[r2SCAN] Ni3Si5Tm2 in No. 72 (remark: 4f moments left out): magnetization M = 0.00 μB/atom
[r2SCAN+rVV10] Cu2KSbSe4 in No. 121: magnetization M = 0.00 μB/atom
[r2SCAN+rVV10] Ag2CsI3 in No. 4: magnetization M = 0.00 μB/atom
[r2SCAN] IrLaO4 in No. 14 (remark: the magnetic order is undecided): magnetization M = 0.00 μB/atom
[r2SCAN] InMnN2 in No. 122: magnetization M = 1.00 μB/atom
[r2SCAN] Al4N3Sc6 in No. 63: magnetization M = 0.00 μB/atom
[PBE0] lithium tungstate in No. 227: magnetization M = 0.00 μB/atom
[r2SCAN] Ba4Cs2CuGe5Si24Zn4 in No. 82: magnetization M = 0.00 μB/atom